When a free-standing (010) film of 6 cation layers cut from polar orthorhombic (Pca21) Hf0.5Zr0.5O2 (polar axis c, Hf and Zr in alternate planes, with 3 H2O taken up on each face per 27 Å² cell) is calculated with r2SCAN+rVV10 (remark: not checked against measurements; some molecules are loosely bound and turn easily; sensitive to the arrangement of H), the effective coordination number (ECN) in cation layer 1, counting from the face with higher E_vac is 6.8, the effective coordination number (ECN) in cation layer 2, counting from the face with higher E_vac is 6.8, the effective coordination number (ECN) in cation layer 3, counting from the face with higher E_vac is 6.8, the effective coordination number (ECN) in cation layer 4, counting from the face with higher E_vac is 6.8, the effective coordination number (ECN) in cation layer 5, counting from the face with higher E_vac is 6.8 and the effective coordination number (ECN) in cation layer 6, counting from the face with higher E_vac is 6.8.